Computed values

We ran MACE-MPA-0 (machine-learned potential) on the Ba-Mg-Au compound BaMgAu2 in R-3m and found that its elastic constant C44 is 17.49 GPa, its Poisson's ratio (Hill average) is 0.285, its longitudinal speed of sound in a polycrystal is 2.736 km/s, its transverse speed of sound in a polycrystal is 1.500 km/s and its elastic Debye temperature is 164.8 K.